Simulation summary

Calculations on Na3In2GaO6 [C2/m] with r2SCAN meta-GGA yield a per-atom electron population of the occupied Ga(4p) states of 0.8, an occupied Ga 4p band centre relative to the VBM of -2.79 eV, a per-atom electron population of the occupied O(2p) states of 5.1 and an occupied O 2p band centre relative to the VBM of -1.58 eV.